harmonic transition-state theory on optB88-vdW//rev-vdW-DF2 gives H atom transfer from adsorbed CHNH₂ to the Si-terminated (112) surface of tetragonal MoSi₂, leaving CNH₂* (remark: the same calculation in rev-vdW-DF2 missed its lab check on barriers) a log10 of the reverse reaction rate per site in s⁻¹ at unit coverages and 300 °C of 3.1.

B2GP-PLYP-D3(BJ)//ωB97X-D3(BJ) gives the gas-phase dissociative ionization e⁻ + Zn(OEt) → Zn + OEt⁺ (rearranged) + 2 e⁻ (remark: not checked against measurements) a 0 K thermochemical limit for the reaction of 7.49 eV.

r²SCAN+rVV10 gives the etch step (*O)2SiF2 + PF3(g) → (*O)SiF3 + *OPF2 (PF3 breaking the Si-O back bond; once the site has reacted with 1 HF) on α-cristobalite SiO2(101) with 4.9 single silanols per nm² (1.63 nm² cell) a Si-F distance at the transition state (a bond that the reaction forms) of 1.77 Å, a O-P distance at the transition state (a bond that the reaction forms) of 2.17 Å, a fluorine–phosphorus separation in the transition state for the bond that breaks of 2.02 Å and a silicon–oxygen separation in the transition state for the bond that breaks of 1.79 Å.

PBEsol ΔSCF on r²SCAN+rVV10 geometries gives a C atom (bonded to 3 H and C; one of 3 alike) of gaseous tert-butylhydrazine (tBuNHNH2) (isolated molecule) a C 1s BE (vs. E_vac, one-point calibration to experiment) of 290.25 eV and a C 1s binding energy shift relative to C bonded to 4 H in gas-phase CH₄ of -0.59 eV.

scalar-relativistic ωB97M-V gives the argon–xenon neutral-atom pair in isolation (lowest electronic state found, spin-unrestricted) (remark: unlike r2SCAN's) a N↑ − N↓ at 1.3 Å separation of 0.00.

r²SCAN gives an O atom (bonded to 2 In and 1 Zn; 3.64 Å from the defect) at an O vacancy (charge +2; the missing O was bonded to 2 Ga and 1 Zn; nearest metals Ga at 1.9 Å, Ga at 2.0 Å, Zn at 2.7 Å, Zn at 2.8 Å and Zn at 3.2 Å) in amorphous InGaZnO4 (cooled at 3 K/ps) (remark: not checked against measurements; a learned potential made the glass; without the cell's charged background, about 0.2 eV higher per unit of positive charge; with the core hole its sign may differ) an initial-state contribution to the O 1s binding energy shift from the average over O atoms in the defect-free film of -0.30 eV and an initial-state contribution to the O 1s binding energy shift, referenced to the same atom with no defect present of 0.36 eV.

ωB97M-V/SMD//B3LYP-D4 predicts that the first transition state in the aqueous cleavage of the Si-Si bond of SiH-Si across the dimer of a nine-atom cage cut from Si(100) and capped with H (a cluster model of silicon) by F⁻ (3 further explicit waters, etchant at 1 mol/L, associative path; at this point: Si-F forms) has a WBI of the Si–Si bond to the leaving group of 0.86, an IAO partial charge of the central Si of 0.23 e, an IAO atomic charge on the departing Si atom of -0.05 e and a WBI of the forming Si–F bond of 0.14.

r²SCAN+rVV10 predicts that SiH2(NMe2)2 adsorbed on fluorinated monoclinic HfO2(-111), with 18.3 F per nm² (coverage 0.76 per nm², intact) (remark: not checked against measurements; the surface is metastable, as it has a lower form; a bond of the surface opens) has a binding energy to the surface (negative if bound) of -1.32 eV.

ωB97X-D3(BJ) predicts that gaseous FeCp2 (name: bis(cyclopentadienyl)iron) has a Hirshfeld charge q(Fe) of 0.07 e and a Hirshfeld (stockholder) charge per cyclopentadienyl fragment of -0.03 e.

r²SCAN gives a Zn atom (bonded to 4 O; 2.56 Å from the defect) at interstitial H (charge -1; as H on metal; nearest metals Zn at 1.8 Å, In at 1.8 Å, Ga at 2.3 Å, Zn at 2.6 Å and In at 3.5 Å) in amorphous In-Ga-Zn oxide (In:Ga:Zn = 3:1:2) (remark: such values missed their lab check; a learned potential made the glass; usually not the lowest form at this charge) a C_Q(⁶⁷Zn) of 21.2 MHz and a quadrupole asymmetry parameter η of 0.55.

r²SCAN predicts that V_Ga decorated with H near the a-Al₂O₃/a-InGaZnO₄ interface (2.2 Å into the amorphous InGaZnO4 from interface 1) (remark: one site in one model; the glass itself may hold the carrier; the passivant doesn't stay bonded at the defect; includes a wider rearrangement of the stack; its depth differs with its charge; the same calculation in HSE06 missed its lab check) has a thermodynamic transition level ε(+2/0) relative to the valence band maximum of amorphous InGaZnO₄ of 0.59 eV.

r²SCAN+rVV10 predicts that Cu/1T-HfSe₂ monolayer with one upper-face Se monovacancy (one Cu atom, no substrate) (remark: not checked against measurements) has a permeation barrier through the sheet from the upper side, relative to the adsorption site where the atom lands of 0.99 eV and an E_a for penetration of the sheet from below, from the landing site of 0.48 eV.